DFT results

1. interstitial H in amorphous In2O3 (in cells of 150 atoms), 150-atom sample no. 2: DFT-r2SCAN (remark: a learned potential made the glass; not checked against measurements) mean energy over all O sites relative to the most stable form found, charge +1 1.03 eV, standard deviation of the energy over all O sites, charge +1 0.43 eV